tetragonal Sn2PbBi2 (I4/mmm), on the lattice of Sn2HgBi2; r2SCAN meta-GGA; mean nearest-neighbor separation: 3.315 Å; average Pb-site bond length (8 nearest neighbors): 3.941 Å
wurtzite BeO (P63mc), +3.6% shear strain between [11-20] and [1-100]; r2SCAN meta-GGA; energy difference ΔE with respect to the unstrained lattice: 4.618 meV/atom; shear stress σ_s: 5.979 GPa
tetragonal Y2AuPt3 (P4mm); HSE12; cell volume per atom: 19.6 Å^3/atom
hexagonal YRu3Si2 (P6/mmm), +1% biaxial strain in the (10-10) plane; r2SCAN meta-GGA; lattice constant c: 3.634 Å; mass density: 7.690 g/cm³; mean nearest-neighbor separation: 2.543 Å; d_min(Si–first shell): 2.415 Å; maximum distance from Si to its first-shell neighbors: 2.425 Å; strain component in the direction normal to (10-10): -0.944 %
cubic HfOS (P213), -3% uniaxial strain along [001]; DFT (PBEsol); static dielectric constant ε_0: 16.2
tetragonal ZrIr2Co (P4/mmm), -3.6% biaxial strain in the (100) plane, other dimensions held; HSE06 hybrid DFT; computed electronic band gap: 0.00 eV
triclinic TeSe3O (P1); DFT (PBEsol); electron band mass: 0.78 mₑ
Si2H12B2N2 (P21/c); r2SCAN meta-GGA; computed smallest direct gap: 4.529 eV
Hf3FeRh2 (P4/mmm), +2.4% biaxial strain in the (001) plane; HSE06 hybrid DFT; density of states within about 0.2 eV of the Fermi energy: 0.378 states/eV per atom; spin polarization around the Fermi energy: 24.15 %; largest local magnetic moment (spin contribution): 2.063 μ_B
tetragonal W8Re (I4/mmm); r2SCAN meta-GGA; density of states within about 0.2 eV of the Fermi energy: 0.547 states/eV per atom; Voigt–Reuss–Hill shear modulus: 165.9 GPa; Hill Young's modulus E_H: 425.8 GPa; single-crystal elastic constant C11: 556.8 GPa; single-crystal elastic constant C12: 217.0 GPa; single-crystal elastic constant C13: 212.2 GPa
Sr3Cu2Fe2O5S2 (I4/mmm), +1% biaxial strain in the (001) plane; r2SCAN meta-GGA; net magnetic moment μ: 0.67 μB per atom
orthorhombic NbWPtCu (Pmm2); WC; density of states within about 0.2 eV of the Fermi energy: 0.710 states/eV per atom; mean Fermi velocity ⟨v_F⟩: 3.794 10⁵ m/s